First-principles data

Q: What does hybrid DFT (HSE06) give for titanium at an interstitial site in β-Si3N4 (charge 0, spin 1, about Ci symmetry, nucleus: N with 3 Si at 1.73 Å, 3.31 Å from the atom with the most spin, mean of 2 alike) (remark: this charge is never the stable one)?
A: The ¹⁴N A-tensor eigenvalue of smallest magnitude is 2.68 MHz, the principal component of A(¹⁴N) with the second-largest magnitude is 2.70 MHz, the ¹⁴N hyperfine A-tensor eigenvalue with the largest absolute value is 3.87 MHz and the core-polarization contribution to the ¹⁴N isotropic hyperfine coupling constant is -0.20 MHz.